Simulation summary

[r²SCAN+D3(BJ)] GeBiSe (space group C2/m): formation energy = -0.08 eV/atom
[r²SCAN+D3(BJ)] InBiSb2S3Te3 (space group Pm): onset of strong absorption (10 per μm) = 1.261 eV, reflectance at 589 nm = 54.12 %, refractive index at 589 nm = 4.960, extinction coefficient at 589 nm = 2.779, refractive index at 193 nm = 1.172, extinction coefficient at 193 nm = 1.549
[HSE12] Ni2CuSe6 (space group C2/m), +1% strain applied along the [010] axis: computed band gap = 0.00 eV
[HSE06+D3] PdN2F14 (space group I4/m), (001) in-plane biaxial strain of +4.5%: computed smallest direct gap = 4.714 eV, energy relative to the unstrained cell = 2.156 meV/atom, mean in-plane stress, positive in tension = 0.975 GPa
[HSE06] SrLaAgS2Se (space group Cmcm): density = 4.994 g/cm³, mean distance to the nearest neighbour = 2.697 Å, lattice constant a = 4.171 Å, lattice constant b = 13.68 Å, lattice constant c = 11.13 Å, mean distance from the Sr site to its 8 nearest neighbours = 3.254 Å
[r²SCAN+D3(BJ)] C20H14N4 (space group P-1), under 3 GPa: hole mass (harmonic mean over directions) = 1.552 m_e
[PBEsol] GeZr3SnO10 (space group R3m), using the HfZr3SnO10 cell parameters: mean electron effective mass = 0.76 m_e
[r²SCAN] C5H8BrIN2OTe (space group P-1): computed band gap = 2.18 eV